{"compound": "clean Co(0001) surface", "system": "surface Co atom (bonded to 9 Co, and to Cl of the adsorbate; 0.1 Å above the adsorbate-free surface's top heavy atom; one of 4 alike) beside intact adsorbed HfCl4, adsorption density 1.19 nm⁻²", "method": "RPBE ΔSCF on r²SCAN+rVV10 geometries", "remark": "its lab check passed, but had no case like this; its calibration, in a metal, may not carry over; about the mean of a spin-split line", "Co 2p3/2 core-level binding energy relative to E_F (calibrated against one experimental peak) [eV]": 778.08}